Calculated properties

La$_{3}$Sn$_{7}$ (Cmmm) / r2SCAN / a* − b*: 3.5
NiCu$_{7}$ (Fm-3m) / r2SCAN / a* − b*: -7.5
Ag2Te3 (Fdd2) / r2SCAN+rVV10 / a* − b*: -2.5
Y$_{3}$MgAl$_{2}$ (P-3m1) / r2SCAN+rVV10 / a* − b*: 0.9
Mn$_{12}$Ge$_{5}$ (R32) / r2SCAN / a* − b*: -3.6
Y$_{2}$Zr$_{3}$Si$_{4}$ (P2$_{1}$/c) / r2SCAN / a* − b*: -1.6
ZrNbN2 (P4/mmm) / r2SCAN / a* − b*: -15
YZr$_{3}$Ir$_{2}$ (Fd-3m) / r2SCAN / a* − b*: 0.9
La$_{3}$GeN (Pm-3m) / r2SCAN / a* − b*: -12.1
ScHfN (P-6m2) / r2SCAN / a* − b*: -7.6
RhCuGa$_{2}$ (Fm-3m) / r2SCAN / a* − b*: 2.4
Fe$_{5}$Pt (Cmmm) / r2SCAN / a* − b*: -4.9
HfVSi (P4/nmm) / r2SCAN / a* − b*: -2.7
B2 TiCo (Pm-3m) / r2SCAN / a* − b*: 7.4
CrGa$_{2}$ (C2/c), wavelength: 633, thickness: 10 / r2SCAN / a* − b*: 0.5
Th3In (Pm-3m) / r2SCAN / a* − b*: -0.4
SrLaCuSi$_{3}$ (Cmmm) / r2SCAN / a* − b*: -1.2
Hf4ZrC4 (I4/m) / r2SCAN / a* − b*: -7.5
Y$_{3}$Cu$_{2}$Ga$_{3}$ (Cmcm) / r2SCAN / a* − b*: -8.7
LaBiSb (Cmce) / r2SCAN+rVV10 / a* − b*: 4.7
HfZrN (P3m1) / r2SCAN / a* − b*: -3.7
AlZr4N3 (P63/mmc) / r2SCAN / a* − b*: -12.5
Sc$_{7}$Ga$_{2}$Te$_{2}$ (Imm2), wavelength: 633, thickness: 10 / PBEsol / a* − b*: -4.2
Fe$_{7}$Ni$_{2}$ (P-3m1) / r2SCAN / a* − b*: -3.5
Co$_{3}$Ni$_{5}$ (P2/m) / r2SCAN / a* − b*: 1.2
Hf$_{2}$CuGe$_{4}$ (Cmcm) / r2SCAN / a* − b*: -5.7
Sc$_{2}$AlN (C2/c) / r2SCAN / a* − b*: 1.1
HfTi3C4 (Cmmm) / r2SCAN / a* − b*: -0.8
LaGaBiSb (C222$_{1}$) / r2SCAN / a* − b*: 1.9
HfZr$_{2}$C$_{2}$ (C2/c) / r2SCAN / a* − b*: -7.2
Fe$_{4}$Ir (I4/m) / r2SCAN+rVV10 / a* − b*: -2.4
Sc$_{4}$Bi$_{3}$Te (Cmmm) / r2SCAN / a* − b*: 0.8